Computed values

Formula	Case	Theory	Remark	Unsigned ¹¹⁵In QCC (C_Q), avg. of 11 In sites [MHz]	Unsigned quadrupolar coupling C_Q of the ¹¹⁵In nucleus, lowest value among 11 sites where the species is In [MHz]	Largest absolute ¹¹⁵In quadrupole coupling constant C_Q among 11 sites where the atom is In [MHz]	Spread (1 s.d.) in the absolute value of the nuclear quadrupole coupling constant C_Q of ¹¹⁵In among 11 sites where the atom is indium [MHz]	Mean absolute nuclear quadrupole coupling constant C_Q of indium-115 across the 5 sites with 4 bonded oxygen neighbours [MHz]	Mean absolute nuclear quadrupole coupling constant C_Q of indium-115 across the 3 sites with 5 bonded oxygen neighbours [MHz]
amorphous In-Ga-Zn-O (In:Ga:Zn = 1:4:1)	metal with a share of the trapped electrons at an O vacancy holding one H (charge -1; with two electrons trapped on metals)	HSE06 on r2SCAN geometries	such values missed their lab check, which had only other elements; a learned potential made the glass; some sites may ionize in a larger cell; some sites include a lasting rearrangement of the glass; most sites are probably less stable than at charge +1	277	97	536	126	302	219